Q: What does DFT (r2SCAN) give for τ-Zr₂Ni₂₁B₆?
A: The resistivity at 300 K is 27 μΩ cm.

Q: What does DFT-PBEsol give for hexagonal HfMn₆Ge₆ (space group P6/mmm)?
A: The resistivity at 300 K is 77 μΩ cm.

Task: estimate the DFT (r2SCAN) result for NiAs-type nickel antimonide.
Answer: resistivity at 300 K 8 μΩ cm

Task: estimate the DFT (r2SCAN) result for Sc3Ge7 (space group Cmmm).
Answer: resistivity at 300 K 29 μΩ cm